Simulation summary

## Ba2SrSc (space group F-43m)
HISS+SOC results
calculated energy band gap: 0.00 eV

## HgCd3O4 (space group Pmmm, #47), uniaxial [010] strain of -1.5%
r²SCAN results
ΔE vs. the undeformed cell: 1.131 meV atom⁻¹
uniaxial stress (tension positive): -1.812 GPa